Calculated properties

Crystal, Symmetry, Case, Theory, Result
LaN2OTa, Fmm2, -, TASK, me* 0.41 m₀
Cu2CdSiSe4, I-42m, -, r2SCAN, me* 0.11 m₀
WCrB2, Amm2, -, r2SCAN, a 3.001 angstrom; lattice constant b 3.055 angstrom; c lattice constant 8.157 angstrom; mass per unit volume 11.43 g/cm^3; mean distance to the closest neighbouring atom 2.027 angstrom
CdCu2O4Si, C2/m, -, r2SCAN, atomic volume 11.6 Å^3/atom
AlAs2B2P, Imm2, under uniaxial strain of -2% in the [010] direction, PBEsol, atomic volume 15.5 Å^3/atom
wurtzite BeS, -, "under biaxial strain of +2% in the (0001) plane, other dimensions fixed", PBEsol+D3, calculated minimum direct band gap 4.959 eV
O8Re2W, P-3m1, -, r2SCAN, DOS within ~0.4 eV of EF 0.339 states/eV per atom
Ca2InPd2, Immm, at the lattice parameters of Ca2Pd2Ag, PBEsol, DOS within ~0.2 eV of EF 0.556 states/eV per atom; Drude plasma energy ħω_p averaged over directions 5.105 eV; ⟨ρλ⟩ (orientational average) 12.64 10⁻¹⁶ Ω m²